Formula  Space group  Case  Functional  Remark  Result
Sc$_{10}$Ge$_{4}$N$_{3}$  I4/mmm  substitutional carbon on the nitrogen site (C$_{\mathrm{N}}$) (site 1 of 2), 1 in 6  HSE06  -  N(E) within ~0.4 eV of E$_{F}$ 0.483 states/eV per atom
MgBe$_{2}$P$_{2}$(10$\bar{1}$1) surface  P$\bar{3}$m1  14.0 Å film  HSEsol  -  E$_{vac}$ − E$_{CBM}$ 3.0 eV
Cu2Zn3  Fdd2  (100) surface, 4.3 Å film  r2SCAN  -  electron work function 4.6 eV
Ag$_{3}$SnSe$_{4}$  Fmm2  -  PBEsol  -  cell volume per atom 26 A^3/atom
MgBi$_{2}$Te$_{4}$  -  substitutional tin on the bismuth site (Sn$_{\mathrm{Bi}}$) in a sheet, 1 in 8  MACE-MPA-0 (machine-learned potential)  -  substitution energy 0.0 eV
SrAg$_{2}$GaSi  -  (100) surface slab, about 9 Å thick (on the ordered crystal's own axes), with Au for the outermost Ag  HSE06  -  electron work function 3.4 eV
Mg4IrCu  P4/mmm  neutral Mg-on-Cu antisite, 24-atom cell, from the pure elements  optPBE-vdW  -  E$_{f}$ 0.7 eV
ordered SrS$_{0.2}$Se$_{0.8}$(100) surface  I4/mmm  8.7 Å film  HSE06  -  γ$_{surf}$ 0.8 J m-2
MgCd$_{2}$ZnO$_{4}$  C2/m  substitutional indium on the cadmium site (In$_{\mathrm{Cd}}$), 1 in 8  r²SCAN+D3(BJ)-ATM  -  substitution energy 0.0 eV
Sc$_{2}$Ir$_{3}$Rh$_{3}$B$_{4}$  P2/m  substitutional platinum on the rhodium site (Pt$_{\mathrm{Rh}}$) (site 1 of 3), 1 in 6  BLYP  doubtful: it includes the strain energy of another functional's geometry  substitution energy 0.2 eV
Ga3AlSeTe5  Cm  -  GAM  doubtful: it includes the strain energy of another functional's geometry  enthalpy of formation -0.2 eV per atom
MoSi5C6  P3m1  neutral Si vacancy (site 3 of 5), 48-atom cell, from the pure elements  r2SCAN  -  E$_{f}$ 7.1 eV
Ni2AlO4  I41/amd  -  HSE06  -  N(E) within ~0.4 eV of E$_{F}$ 0.192 states/eV per atom; degree of spin polarisation around E$_{F}$ 100 %; highest spin moment of any atom 1.457 μ_B
MnCo5Zn2  I4/mmm  (100) surface, 6.0 Å film  HSE06  doubtful  electron work function 4.5 eV
Ga$_{7}$P$_{3}$As$_{4}$  R3  substitutional mercury on the gallium site (Hg$_{\mathrm{Ga}}$) (site 3 of 3), 1 in 14  HSE06  -  calculated widest band gap in the vicinity of the Fermi level 1.562 eV; calculated occupied-unoccupied gap 0.000 eV
Ba4Se3Te  Pmmm  -  v2-sregTM  -  harmonic average of the effective mass of holes over crystal directions 0.522 m0